Compound; Symmetry; System; Theory; Remark; Result
MoCo3B2; P6/mmm; -; HSE12s; -; calculated bandgap energy 0.0 eV
Mn₅ZnGa₄; P4/mmm, no. 123; under biaxial strain of +0.8% in the (001) plane; PBEsol; -; atomic volume 13 Å³ per atom
Ga₂S₂Te; I4₁md, no. 109; under biaxial strain of -1% in the (110) plane; SevenNet-0 (machine-learned potential); -; "strain energy per atom 0.567 meV per atom; average in-plane normal stress (+ tensile, − compressive) -0.336 GPa"
Ba3SrNb2O9; P-3m1; -; r2SCAN; -; "a-axis lattice constant 5.959 Å; length of lattice vector c 7.653 Å; density 5.851 g cm⁻³; average nearest-neighbor distance 2.173 Å; shortest Nb–neighbor distance in the first coordination shell 1.894 Å; longest center-to-vertex distance in the Nb coordination polyhedron 1.894 Å"
Ga₃Al₂P₂Sb₃; I4̄m2, no. 119; -; PBEsol; doubtful: the gap is so narrow that the bands may be inverted; harmonic mean of the directional hole effective masses 0.095 m₀
GeCl₂F₃I; Cmce, no. 64; -; r2SCAN+D3(BJ); -; E_form -1.5 eV/atom
Ti₂Ru₂CoCuAl₂; I4̄, no. 82; -; HSE06; doubtful: it includes the strain energy of another functional's geometry; energy measured from that of the P4̄m2 ordering with an unlike-pair fraction of 100% -8.559 meV per atom
Ta₂WMo₅; I4/mmm, no. 139; -; PET-MAD-S 1.6 (machine-learned potential); -; minimum optical phonon frequency ω_min at the Γ point (imaginary modes negative) 107.0 cm-1
Ta₃NbW₂Ag₂; Pmm2, no. 25; -; rVV10; -; N(E) within ~0.2 eV of EF 0.849 states/eV per atom
MgBeSnPbP₄; Ama2, no. 40; -; r2SCAN; -; atomic volume 23 Å³ per atom
Ge₇SiC₄; P3m1, no. 156; -; SCAN+rVV10; -; calculated bandgap energy 0.0 eV
LuFeNSe; P4/mmm, no. 123; -; HSEsol; not the ground state; net magnetization 1.0 μB per atom
Ru4PtNi; Cm; Cm order with 38% unlike pairs; r2SCAN; -; E_form 0.1 eV/atom
Sr₄GeSeBr₂; P2/m, no. 10; -; r2SCAN; -; atomic volume 34 Å³ per atom
BaGd₂Se₃; P3̄m1, no. 164; -; PBEsol+SOC; not the ground state; "N(E) within ~0.2 eV of EF 1.263 states/eV per atom; maximum atom-resolved spin moment 6.611 μB; maximum absolute site-resolved orbital moment m_orb 0.259 μB"
CoPd3Ni4; P4/mmm; -; SevenNet-l3i5 (machine-learned potential); without LO-TO splitting; highest optical phonon frequency at Γ 257 cm-1
C₆H₁₆Al₂Cl₄N₂; P1̄, no. 2; -; r2SCAN+D3(BJ); -; minimum optical phonon frequency ω_min at the Γ point (imaginary modes negative) 45.70 cm-1
FeRh₂S₄; P1̄, no. 2; under uniaxial strain of -1% in the [001] direction; PBEsol; -; "N(E) within ~0.4 eV of EF 0.558 states/eV per atom; maximum atom-resolved spin moment 0.988 μB; strain energy per atom 0.629 meV per atom; longitudinal stress in uniaxial tension (+) or compression (−) -1.154 GPa"
WSe₂; P6̄m2, no. 187; under biaxial strain of -3% in the (0001) plane; r2SCAN+D3(BJ); -; effective mass of electrons 0.44 m₀
LaH₂Br; R3̄m, no. 166; -; vdW-DF2; -; calculated Eg^dir 2.889 eV
In₄Al₂Sb₃As₃; P4̄m2, no. 115; -; PBEsol; -; minimum optical phonon frequency ω_min at the Γ point (imaginary modes negative) 29.51 cm-1
LaIrAl; P6̄2m, no. 189; -; SevenNet-l3i5 (machine-learned potential); -; E_form -0.8 eV/atom
RbLiHfF₆; P312, no. 149; using the RbLiTiF₆ cell parameters; PET-MAD-S 1.6 (machine-learned potential); -; "elastic stiffness constant C44 19.50 GPa; Poisson's ratio from the Hill-averaged bulk and shear moduli 0.346; longitudinal sound speed in the polycrystalline material 3.711 km s⁻¹; aggregate shear-wave velocity VS 1.802 km s⁻¹; Debye characteristic temperature from elastic data 240.2 K"
Ga₂AlAs₃; I4̄m2, no. 119; under biaxial strain of +2.4% in the (001) plane, other dimensions fixed; GW (G₀W₀@PBE); -; calculated Eg^dir 1.235 eV